Simulation summary

| formula | system | method | remark | longest Si–H bond in the adsorbed species [Å] |
|---|---|---|---|---|
| SiH4 adsorbed on Si-terminated PtSi(011) (axes b < a < c) precovered with 5.1 F per nm² | surface cell area 1.58 nm² | rev-vdW-DF2 | it may split as it lands | 1.54 |